DFT results

Crystal, Case, Method, Remark, Result
bilayer of MoSiGeN4 (N-Ge-N-Mo-N-Si-N from the bottom) on MoSiGeN4 (N-Si-N-Mo-N-Ge-N from the bottom) in AbBcBbA AbBcBbA stacking, "stacking notation starts at the bottom, capitals mark anions", r²SCAN+rVV10, not checked against measurements, energy referenced to the AbBcBbA BcCaCcB stacking configuration 73.90 meV per unit cell; vertical distance between the nearest atomic planes of adjacent layers 3.387 Å
bilayer of MoSiGeN4 (N-Ge-N-Mo-N-Si-N from the bottom) on WSi2N4 midway between AbBcBbA BcCaCcB and AbBcBbA CaAbAaC stacking, "stacking written from the bottom layer up, anion sites capitalized, lattice mismatch fully accommodated by strain", optB86b-vdW, not checked against measurements, energy referenced to the AbBcBbA BcCaCcB stacking configuration 14.68 meV per unit cell; vertical distance between the nearest atomic planes of adjacent layers 3.019 Å; potential step (top vacuum minus bottom vacuum) 568.2 mV